DFT results

Y6CoCl10 (P-1)
functional: HSE06
size of the largest magnetic moment inside any cobalt atomic sphere: 1.07 μB
size of the largest magnetic moment inside any yttrium atomic sphere: 0.11 μB

Sc2PaMoO8 (Cmmm)
functional: HSE06
size of the largest magnetic moment inside any molybdenum atomic sphere: 0.50 μB

ZrVO2Cl2 (Pmm2)
functional: HSE06
size of the largest magnetic moment inside any vanadium atomic sphere: 2.19 μB

KGe2V3O9 (P63/mmc)
functional: HSE06
size of the largest magnetic moment inside any vanadium atomic sphere: 1.50 μB

Na5VCl8 (Cmmm)
functional: HSE06
size of the largest magnetic moment inside any vanadium atomic sphere: 1.77 μB

ZnMnIn2Br6 (P1)
functional: HSE06
size of the largest magnetic moment inside any manganese atomic sphere: 4.38 μB

PbNi2GeO6 (R3)
functional: HSE06
size of the largest magnetic moment inside any nickel atomic sphere: 1.70 μB

P3TeO9 (Cc)
functional: HSE06
size of the largest magnetic moment inside any tellurium atomic sphere: 0.19 μB

Sr3CoNbO7 (Aea2)
functional: HSE06
size of the largest magnetic moment inside any cobalt atomic sphere: 2.94 μB
size of the largest magnetic moment inside any oxygen atomic sphere: 0.14 μB

BaCaCoO4 (P2_1/m)
functional: HSE06
size of the largest magnetic moment inside any cobalt atomic sphere: 3.02 μB
size of the largest magnetic moment inside any oxygen atomic sphere: 0.44 μB

AgPdAs2O7 (C2)
functional: HSE06
size of the largest magnetic moment inside any palladium atomic sphere: 0.62 μB

Na5FeO4 (Pbca)
functional: HSE06
size of the largest magnetic moment inside any iron atomic sphere: 3.72 μB
size of the largest magnetic moment inside any oxygen atomic sphere: 0.19 μB

K3Ba2CeO6 (C2/m)
functional: HSE06
size of the largest magnetic moment inside any oxygen atomic sphere: 0.23 μB

CaVO3 (P-1)
functional: HSE06
size of the largest magnetic moment inside any vanadium atomic sphere: 0.76 μB

CeLuCu2O2S2 (P4mm)
functional: HSE06
size of the largest magnetic moment inside any cerium atomic sphere: 0.92 μB

Na2CuPt2O6 (C2/m)
functional: HSE06
size of the largest magnetic moment inside any copper atomic sphere: 0.76 μB